First-principles data

Within r2SCAN+U, Li2FeF5 [Cmcm] is found to have a nearest neighbours (Li–F) of 1.88 Å and a nearest neighbours (Fe–F) of 1.89 Å.
Within r2SCAN+U, Cu2FeF9 [P-3m1] is found to have a nearest neighbours (Cu–F) of 1.87 Å and a nearest neighbours (Fe–F) of 1.90 Å.